Simulation summary

r2SCAN molecular dynamics gives the recoil ejection of OSiF3 from the surface of α-cristobalite SiO2(101) with 4.9 F per nm², then modified (O replaced by 2 F: 3.7 per nm²) (individual trajectory after a 13.1 eV surface-normal kick toward the vacuum on OSiF3 as a whole, linked to the slab by 1 O–Si bond, its O located 2.54 Å below the uppermost atom, 1.63 nm² cell at 0 K) a sum of the sphere-projected local magnetic moments on the OSiF3 at 134.38 fs of 0.52 μB.